compound	system	theory	remark	surface stress component parallel to the 5.21 Å lattice vector (positive = tensile) [N/m]	surface stress τ transverse to the 5.21 Å unit-cell edge (τ > 0 tensile) [N/m]	absolute shear surface stress along the 5.21 Å lattice vector [N/m]
isolated slab with 8 metal-atom layers built from bulk P21/c Hf0.5Zr0.5O2 in the (-101) orientation	Hf and Zr in alternate planes, with 1 HF taken up on each face per 35 Å² cell	r2SCAN+rVV10	not checked against measurements	0.34	2.27	0.01